{"formula": "trivalent Si (one dangling bond, neighbors Ge, O and Si) near the interface between SiO₂ and (001)-oriented Si₀.₅Ge₀.₅ epitaxially strained to Si", "case": "0.7 Å into the Si0.5Ge0.5 from interface 2, total charge 0, reaction: Si-H + H2O → Si-OH + H2", "xc": "RPBE", "remark": "one path at one site in one model; an end point may not be fully relaxed; not checked against measurements", "initial-state energy relative to the isolated neutral passivated site and gas-phase H₂O [eV]": 0.79, "E(TS) w.r.t. isolated passivated site (q = 0) + gas-phase H₂O [eV]": 2.34, "energy of the final state with respect to the neutral passivated site alone and a free H₂O molecule [eV]": 0.98}
{"formula": "intralayer interstitial Al in free-standing monolayer MoSe₂ (2H phase)", "xc": "rev-vdW-DF2", "remark": "the same atoms are lower as another defect; its charges may be different centres; such values missed their lab check", "charge-state transition level (0/+1) referenced to the VBM [eV]": 0.12, "charge-state transition level (0/+1) under the CBM [eV]": 1.37, "defect level ε(+1/0) with respect to the vacuum level [eV]": -5.41, "charge-state transition level (-1/0) referenced to the VBM [eV]": 0.92, "charge-state transition level (-1/0) under the CBM [eV]": 0.57, "defect level ε(0/-1) with respect to the vacuum level [eV]": -4.61}
{"formula": "Langmuir–Hinshelwood step Zn(C₂H₅)* + WOF₄* → Zn(C₂H₅)F* + WOF₃* on W(110)", "xc": "harmonic transition-state theory on optB88-vdW//rev-vdW-DF2", "remark": "the same calculation in rev-vdW-DF2 missed its lab check on barriers; an adsorbate has partly split; a lower path, on which other bonds change too, may exist; only an estimate, as no saddle converged", "log10 k_b (s⁻¹ per site, unit coverages) at 300 °C": -2.4}
{"formula": "the gas-phase protolysis ZrCl2F2 + HF → ZrClF3 + HCl", "xc": "CCSD(T)//ωB97X-D3(BJ)", "remark": "the same calculation in ωB97M-V missed its lab check on transition metals' reaction enthalpies", "reaction enthalpy ΔH_r (298 K) [kJ mol⁻¹]": -21.0}
{"formula": "S replacing one Si atom near the interface of the Si₄O₅N₂/Si(001) stack after H addition", "case": "2.9 Å on the silicon side of interface no. 1", "xc": "TASK", "remark": "one site in one model; shallow levels aren't counted", "stable defect charge at E_F − E_V = 0, with E_V that of Si [e]": 1, "equilibrium charge state at E_F = E_C in Si [e]": 0.00}
{"formula": "Al vacancy near the interface of Si₃N₄ on the polar faces of Al₀.₂₅Ga₀.₇₅N", "case": "5.8 Å into the Al₀.₂₅Ga₀.₇₅N from interface 1, the metal face, (0001), of Al₀.₂₅Ga₀.₇₅N against Si₃N₄, site bonded to 4 N", "xc": "TASK", "remark": "one site in one model; the defect moves or rebonds away from this site; the same calculation in HSE06 missed its lab check", "effective Hubbard correlation energy U of the defect at charge +3 [eV]": 0.95, "effective Hubbard correlation energy U of the defect at charge +2 [eV]": -0.61, "effective Hubbard correlation energy U of the defect at charge +1 [eV]": -0.45, "effective Hubbard correlation energy U of the defect at charge 0 [eV]": 1.19}
{"formula": "amorphous Al₂O₃ layer between (001)-oriented TaN electrodes with an additional 4.8 oxygen atoms per square nanometre", "case": "N atom (bonded to 5 Ta at 2.07 to 2.34 Å; 2.3 Å from the defect's centre; 4.0 Å into the electrode from the electrode's other outer plane) at interstitial O (3.3 Å into the electrode from the electrode's outer plane) in a stack", "xc": "PBEsol ΔSCF on r2SCAN geometries", "remark": "atoms' shifts narrowly missed their lab check; one small model of the interface; the stack has a lower, rebuilt form; includes a wider rearrangement of the stack", "XPS binding-energy shift of N 1s from the same atom's defect-free value [eV]": -1.02, "N 1s binding-energy shift excluding final-state screening, vs. the same atom with no defect [eV]": -1.03, "final-state contribution to the N 1s core-level shift relative to the same atom without the defect [eV]": 0.01}
{"formula": "amorphous InGaO_x (In/Ga = 1/5)", "case": "O atom (bonded to 3 Ga; 3.66 Å from the defect) at an O vacancy (charge 0; the missing O was bonded to 3 Ga; nearest metals Ga at 1.4 Å, Ga at 1.6 Å, Ga at 2.8 Å, Ga at 3.2 Å and Ga at 3.4 Å)", "xc": "HSE06 on r2SCAN geometries", "remark": "such values missed their lab check; a learned potential made the glass", "¹⁷O quadrupole coupling C_Q (eQV_zz/h) [MHz]": 6.03}
{"formula": "clean rhodium (111) surface", "case": "ordered monolayer of the thiol C11H25NS (R-SH → RS* + ½ H2, R = 11-aminoundecyl), 2-molecule cell, 4.6 molecules/nm²", "xc": "rev-vdW-DF2", "remark": "this kind of calculation missed its lab check", "monolayer thickness d between the uppermost atoms of the uncoated substrate and of the molecules, neglecting H [Å]": 13.9}
{"formula": "MgO (magnesium oxide)", "case": "B-Ga pair (B_Mg–Ga_Mg), charge +2, Cs symmetry, local vibrational mode: the 2nd highest of 4", "xc": "RPBE at r2SCAN's lattice", "remark": "its lab check passed, but had no case like this", "ν_harm [cm-1]": 1121}
{"formula": "unsupported (0001) nanosheet of 6 cation layers taken from the wurtzite polymorph of GaN (P6_3mc)", "case": "2×2 supercell, 2 NH₂⁻ adsorbed on the positive surface and as many H⁺ on the negative surface per 35 Å² cell", "xc": "r2SCAN+rVV10", "remark": "not checked against measurements", "cation interlayer relaxation Δd_1,2 vs. bulk (counted from the P+ surface) [%]": -0.5, "cation interlayer relaxation Δd_2,3 vs. bulk (counted from the P+ surface) [%]": -0.3, "cation interlayer relaxation Δd_3,4 vs. bulk (counted from the P+ surface) [%]": -0.6, "cation interlayer relaxation Δd_4,5 vs. bulk (counted from the P+ surface) [%]": -0.6, "cation interlayer relaxation Δd_5,6 vs. bulk (counted from the P+ surface) [%]": -0.4}
{"formula": "amorphous In-Ga-Zn oxide (In:Ga:Zn = 1:2:1)", "case": "O atom (bonded to 1 In, 2 Ga and 1 Zn; 3.00 Å from the defect) at an O vacancy holding one H (charge -1; as H on metal; the missing O was bonded to 2 Ga and 1 Zn; nearest metals Ga at 1.4 Å, Ga at 2.1 Å, Zn at 2.6 Å, Ga at 2.9 Å and Ga at 3.1 Å)", "xc": "r²SCAN", "remark": "not checked against measurements; a learned potential made the glass; it may ionize in a larger cell; metals trap two of the electrons, and in HSE06 such forms are almost never as stable as charge +1; without the cell's charged background, about 0.2 eV higher per unit of positive charge; with the core hole its sign may differ", "initial-state O 1s core-level binding energy shift relative to the O average in the defect-free film [eV]": 0.06, "initial-state O 1s core-level binding energy shift relative to the same atom in the defect-free structure [eV]": -0.16}